[HSE06 ΔSCF on r2SCAN geometries] glassy InGaZnO₄, Zn atom (neighbours O at 1.87, 1.99, 2.06, 2.08 and 2.26 Å; nearest metal Ga at 2.90 Å), non-defective cell, melt-quench realization 5 (remark: not checked against measurements; a learned potential made the glass): Zn 2p core-level binding energy shift relative to the Zn average in the defect-free film = -0.32 eV